First-principles data

LAK on r²SCAN geometries predicts that an O atom (bonded to 1 In, 1 Ga and 1 Zn at 1.86 to 2.10 Å) in a-InGaZnO4 (sample 1, generated by quenching, no defect introduced) (remark: such values missed their lab check; a learned potential made the glass) has a NQCC C_Q for ¹⁷O of 3.98 MHz.